[PBEsol] Ga4Al2N4SbP (Cm) (remark: doubtful: the cell and its end members may not have kept one structure): mixing enthalpy with respect to Imm2 Ga2AlN2P and Imm2 Ga2AlN2Sb = 46.98 meV per atom